First-principles data

Within r²SCAN, barium rhodium iridium oxide (Ba₂Rh₃IrO₁₂) in R3m, #160 is found to have a DOS(EF) (with SOC) of 0.40 per eV per atom.
Sr2NiIr2 in Immm was studied in r²SCAN, where its DOS(EF) (with SOC) equals 0.47 per eV per atom.
strontium gold germanide (SrAu₆Ge) in R3̄m, #166 was studied in r²SCAN, where its DOS(EF) (with SOC) equals 0.36 per eV per atom.
Within r²SCAN, La5IrGa2 in Pbam is found to have a DOS(EF) (with SOC) of 0.86 per eV per atom.